Simulation summary

manganese(I) chloride (MnCl) (Cmcm) was studied in r2SCAN+U+rVV10, where its largest atomic moment equals 4.51 μB, its magnetisation equals 0.00 T and its lead of parallel spins over the best other order equals -223 meV per magnetic atom. BrCPr2 (P63/mmc) was studied in DFT (r2SCAN), where its energy given off on taking up solid Mg equals 0.07 eV per atom.